{"formula": "tetragonal ordered AlSb0.5P0.5", "sg": "I-42d, No. 122", "xc": "r2SCAN", "energy relative to the composition-weighted average of AlP and AlSb in their P42/mnm forms [meV atom⁻¹]": 77.22}
{"formula": "orthorhombic ordered AlSb0.75P0.25", "sg": "Imma, No. 74", "xc": "r2SCAN", "energy relative to the composition-weighted average of AlP and AlSb in their P42/mnm forms [meV atom⁻¹]": 44.33}